First-principles data

Calculations on Mn3Al2B2 (#65) (alternating spin-up and spin-down (001) planes) with hybrid DFT (HSE06) yield a net magnetic moment μ of 0.00 Bohr magnetons per atom.
Calculations on Hf2MoC2N (#44) with DFT (PBEsol) yield a mean density of states in a window of roughly ±0.2 eV centred on E_F of 0.364 states/eV per atom.
Calculations on Fe3CoPd4 (#12) with DFT (PBEsol) yield a mean density of states in a window of roughly ±0.2 eV centred on E_F of 0.728 states/eV per atom, a spin polarisation near the Fermi level of -60.60 % and a maximum spin magnetic moment on a single atom of 2.930 μB.
Calculations on RuCoCuAl (#99) with MACE-MPA-0 (machine-learned potential) yield a heat of formation of -0.09 eV per atom.
Calculations on Cs2AgSnBr5Cl (#107) with DFT (LDA) yield a volume per atom of 31.5 A^3/atom.
Calculations on Co2CuAl (#123) with DFT (r2SCAN) (remark: doubtful) yield a G_H of 50.35 GPa, a VRH Young's modulus of 137.5 GPa, a C11 of 345.9 GPa, a C12 of 17.38 GPa, a C13 of 145.5 GPa and a C33 of 220.3 GPa.
With PET-OMat-S (machine-learned potential), we obtain for Ce3Pt4Ge2Si2 (#71) a bulk modulus B of 113 GPa.
With r2SCAN+SOC, we obtain for LiNiGa6 (P4/mmm) a calculated band-gap energy of 0.00 eV.
With DFT (PBEsol), we obtain for MnTiF6 (P-1) (-2% biaxial strain in the (010) plane) a volume per atom of 13.8 A^3/atom.
With hybrid DFT (HSE06), we obtain for C4SO7 (R3) a calculated min. direct gap of 3.805 eV.
With EV93, we obtain for LiY2RuO6 (#14) a maximum spin magnetic moment on a single atom of 1.985 μB.
With hybrid DFT (HSE06), we obtain for NbCo2 (#194) (-0.5% strain applied along the [0001] axis) a mean density of states in a window of roughly ±0.4 eV centred on E_F of 0.444 states/eV per atom, a spin polarisation near the Fermi level of 7.98 % and a maximum spin magnetic moment on a single atom of 2.197 μB.
With PBEsol+SOC, we obtain for RbNaMoF6 (#149) a maximum spin magnetic moment on a single atom of 1.667 μB and a magnitude of the largest atomic orbital magnetic moment of 0.338 μB.
With DFT (PBEsol), we obtain for Sr2PtHg (R3m) (remark: without LO-TO splitting) a highest phonon wavenumber at q = 0 (without LO–TO splitting) of 138 1/cm.
Calculations on CsZn4P2As (P4/mmm) with B3LYP yield a volume per atom of 23.9 A^3/atom.
Calculations on AgZnGaSe3 (#8) (+0.5% strain applied along the [010] axis) with r2SCAN+D3(BJ)-ATM yield a calculated band-gap energy of 0.58 eV.